DFT results

At the PET-MAD corrected by r²SCAN+U level, the cobalt aluminum oxide CoAlO3 (R3c) (temperature: 800) shows a thermal expansion anisotropy (α_max − α_min along the cell axes) from 300 K to 800 K in MD with a DFT-corrected potential of 0.1 10⁻⁶/K.

At the r²SCAN+U level, ZnSc2GeO6 (P21/c) shows a density of 4.90 g/cc.

At the r²SCAN level, LiCrO3 (R3c) shows a density of 3.89 g/cc, an energy above the convex hull of competing phases of 186 meV atom⁻¹, a cohesive energy of 4.69 eV atom⁻¹ and a DOS at the Fermi level of 0.17 per eV per atom.

According to r²SCAN+rVV10, the magnesium rhodium antimonide Mg3Rh2Sb4 (P1) has a cell volume per atom of 23 A^3/atom.

According to r²SCAN, cristobalite-type boron phosphate (I-4) has a heat of formation of -2.5 eV atom⁻¹.

According to r²SCAN+U, the zirconium vanadium oxide ZrV2O6 (Pbca) has a density of 4.07 g/cc and an energy above the convex hull of competing phases of 1 meV atom⁻¹.

At the r²SCAN+U level, the silver nickel niobium oxide Ag3NiNbO5 (P-1) (remark: the magnetic order is undecided) shows a net magnetization of 0.2 μ_B/atom.

At the r²SCAN+rVV10 level, Cs8AuTl6In5 intermetallic (R-3c) shows a bulk modulus K of 14 GPa.

At the GGA-PBEsol level, the (130) facet of tantalum osmium silicide Ta2OsSi (P42/n) shows a workfunction of 4.5 eV.

At the r²SCAN+U level, the copper manganese rhodium oxide Cu5MnRh6O13 (P-6m2) (remark: the magnetic order is undecided) shows a net magnetization of 0.0 μ_B/atom.

At the r²SCAN level, the tantalum iron boride TaFe2B4 (Immm) shows a μ_0M (r2SCAN) of 0.00 T.

According to r²SCAN, the cobalt nickel carbide Co3Ni3C (P-31m) has a density of 8.53 g/cc, an energy above the convex hull of competing phases of 193 meV atom⁻¹, a cohesive energy of 4.94 eV atom⁻¹ and a DOS at the Fermi level of 0.67 per eV per atom.

At the r²SCAN level, HfZr5W2Re10 intermetallic (R3m) shows a net magnetization of 0.0 μ_B/atom.

At the r²SCAN level, Ti3Ta3Mn6Ge2Si4 (P-62m) shows a heat of formation of -0.5 eV atom⁻¹.

According to LAK, CaZn2P2 (P-3m1) has a density of 3.95 g/cc and an energy above the convex hull of competing phases of -109 meV atom⁻¹.

According to r²SCAN, the barium osmium oxide BaOs2O6 (Fm-3m) has a highest magnetic moment on any atom of 0.95 μ_B and a magnetization of 0.00 T.